DFT results

We ran DD-r²SCAN on N migration by the vacancy mechanism in zinc-blende InP in F-43m (path: the lowest for long-range travel, on P's site, paired with a vacancy of P, charge -1) (remark: a rival form or path lies close; the same calculation in r2SCAN missed its lab check) and found that its lowest principal value of the saddle's elastic dipole less the ground state's orientation average (positive if it expands the crystal) is -6.8 eV, its middle principal value of the saddle's elastic dipole less the ground state's orientation average (positive if it expands the crystal) is 6.2 eV and its highest principal value of the saddle's elastic dipole less the ground state's orientation average (positive if it expands the crystal) is 12.6 eV.

When Pd migration by the interstitial mechanism in HfSiO4 in I41/amd (path: the lowest for long-range travel along one line, charge 0) is calculated with r²SCAN (remark: not checked against measurements), the lowest principal value of the saddle's elastic dipole less the ground state's orientation average (positive if it expands the crystal) is -3.1 eV, the middle principal value of the saddle's elastic dipole less the ground state's orientation average (positive if it expands the crystal) is -1.3 eV and the highest principal value of the saddle's elastic dipole less the ground state's orientation average (positive if it expands the crystal) is 2.3 eV.